DFT results

formula & space group & method & energy given off on taking up solid Mg [eV per Mg atom] & mass that the first step takes up as Mg [%] \\
\hline
Sc2NbWC3H & R-3m, no. 166 & r²SCAN & 0.00 & 0.0 \\